Computed values

[the RPA on formation and cohesion (on r2SCAN's orbitals)] Ho2Rh5B4 [Fmmm]: formation energy E_f at the RPA level = -0.72 eV/atom